DFT results

palladium monocarbide (space group #11), spin polarization neglected
functional: r2SCAN+rVV10
volume per atom: 12 Å³/atom

Bi4O5S (space group #15)
functional: r2SCAN+rVV10
volume per atom: 18 Å³/atom